First-principles data

When substitutional N at the O site in amorphous InGaZnO4 (original O-site coordination: 1 Ga + 3 In at 1.91, 2.14, 2.26 and 2.33 Å, respectively) is calculated with DD-PBE0 (remark: a learned potential made the glass; not checked against measurements, and a related check on crystals missed; a single hole may be bound too weakly; one site in one model), the effective electron correlation energy (U) is 0.50 eV.